Simulation summary

tetragonal ordered ZnSi<sub>0.5</sub>Ge<sub>0.5</sub>P<sub>2</sub> (space group I-4), neutral Zn on the Ge site (Zn<sub>Ge</sub>), supercell size: 40 atoms, reference: pure elements
functional: SevenNet-l3i5 (machine-learned potential)
defect formation enthalpy ΔH<sub>f</sub>: -0.1 eV

orthorhombic Sc<sub>2</sub>Ti<sub>2</sub>MoAl<sub>3</sub> (space group F222)
functional: r²SCAN
remark: doubtful: it includes the strain energy of another functional's geometry
ΔE<sub>mix</sub> vs. I4/mmm Sc<sub>4</sub>MoAl<sub>3</sub> and I4/mmm Ti<sub>4</sub>MoAl<sub>3</sub>: 16.42 meV/atom

monoclinic Pd<sub>2</sub>Ni (space group C2/m), (100)-oriented surface, film thickness 9.8 Å
functional: DFT-LDA
workfunction: 5.2 eV

tetragonal CaIn<sub>2</sub>Ir<sub>4</sub>Ge<sub>4</sub> (space group I-42m)
functional: GGA-PBEsol
volume: 19 Å³ per atom

BaCuGa2 (space group Cmcm), (001) surface, 10.6 Å film
functional: EV93
electronic density of states near the Fermi level (within about 0.2 eV): 0.448 states/eV per atom

trigonal Hf<sub>2</sub>TiS<sub>2</sub>Se<sub>4</sub> (space group P-3m1)
functional: r2SCAN+D3(BJ)
lattice parameter a: 3.647 angstrom
lattice parameter c: 18.05 angstrom

indium monosulfide, Ge on the In site (Ge<sub>In</sub>) in a sheet, 1 out of 18
functional: HSE
remark: doubtful
M<sub>tot</sub> per cell: 1 Bohr magnetons

tetragonal Fe<sub>8</sub>N (space group I4/mmm)
functional: HSE12
calculated electronic band gap: 0.0 eV